Simulation summary

Task: estimate the r²SCAN+U result for Li6Ni9P8O32 (P-1, triclinic).
Answer: ΔHf -2.1 eV/atom

Task: estimate the r²SCAN+U result for barium cadmium vanadium oxide (BaCd2V2O8) (I41/acd, tetragonal).
Answer: cell volume per atom 15 Å3/atom

Q: What does DFT (r2SCAN) give for CsAlSiO4 (Pnma)?
A: The net magnetic moment μ is 0.0 μB/atom.

Q: What does DFT (r2SCAN) give for Ni4In (I4/m)?
A: The lowest antisite pair formation energy is 0.55 eV.

Q: What does DFT (r2SCAN) give for lanthanum zinc silicide (La3Zn3Si2) (Cmcm, orthorhombic)?
A: The ΔHf is -0.6 eV/atom.

Task: estimate the DFT (r2SCAN) result for the (0 1 0) face of zirconium titanium oxide (ZrTi2O6) (P1, triclinic).
Answer: E_surf 1.1 J m-2

Task: estimate the DFT (r2SCAN) result for zirconium titanium indium nitride (ZrTiInN) (P63mc, hexagonal).
Answer: mass density 7.01 g/cm^3, decomposition energy (negative if stable) 29 meV per atom, E_coh 5.58 eV/atom and electronic DOS g(EF) 0.46 per eV per atom

Q: What does DFT (r2SCAN) give for ReCd15Hg8Se16S8 (P1, triclinic)?
A: The cell volume per atom is 28 Å3/atom.

Task: estimate the DFT (r2SCAN) result for interstitial C in β-Ga2Se3 (Cc).
Answer: binding energy Eb of one inserted C atom -3.64 eV, volume occupied by a single inserted C atom 14.2 Å³ and change in total magnetic moment of the cell on adding one C atom 0.00 μ_B

Task: estimate the r²SCAN+rVV10 result for lanthanum indium bromide (La3InBr3) (Pm-3m, cubic).
Answer: modulus of rigidity 24 GPa and Young's modulus E 60 GPa

Q: What does DFT (r2SCAN) give for 3R delafossite CuYO2?
A: The modulus of rigidity is 37 GPa and the Young's modulus E is 101 GPa.

Q: What does DFT (r2SCAN) give for CoSb2-type RhP2(0 0 1) surface (remark: perhaps lowered by a distortion)?
A: The E_surf is 1.2 J m-2.